Simulation summary

## GaSb, doped with 10^20.62 cm⁻³ Zn and 10^20.3 cm⁻³ Te, grown at 700 °C with anion share 0.9
VASP (PBEsol with hybrid band edges) results
log10 p (cm^-3): 20.33
log10 of the compensating charge concentration in cm⁻³: 19.72
log10 of the solubility limit in cm⁻³: 20.69
solute supersaturation Δμ: -0.0743 eV

## zinc-doped InAs containing 47 mol% GaAs, with a dopant concentration of 10^19.3 cm⁻³, after growth in 10^−1 bar of hydrogen at 500 °C and anion share 0.85 followed by annealing at 400 °C
VASP (PBEsol with hybrid band edges) results
log10 p (cm^-3): 19.25
acceptor level measured from the valence-band edge: 0.0190 eV
log10 of the compensating charge concentration in cm⁻³: 17.95
log10 of the solubility limit in cm⁻³: 19.29
solute supersaturation Δμ: 0.00330 eV

## WSe2 with 30% WS2, doped with 10^20.62 cm⁻³ Ta, grown at 1100 °C with anion share 0.7 and 10^−4 bar of hydrogen, annealed at 550 °C
VASP (PBEsol with hybrid band edges) results
remark: hydrogen from H2 or its compound with the anion, whichever gives it the lower chemical potential
log10 p (cm^-3): 20.62
log10 of the solubility limit in cm⁻³: 20.75
solute supersaturation Δμ: -0.0845 eV

## CuI, doped with 10^17 cm⁻³ Zn, grown at 350 °C with anion share 0.77
VASP (PBEsol with hybrid band edges) results
log10 p (cm^-3): 19.17
acceptor level measured from the valence-band edge: 0.150 eV